Simulation summary

formula & space group & system & functional & electronic DOS in a window of about ±0.2 eV centered on the Fermi energy [states/eV per atom] \\
\hline
CrMo$_{4}$Ta$_{3}$ & P4/mmm & (110) face, 6.7 Å film & GGA-PBEsol & 1.061 \\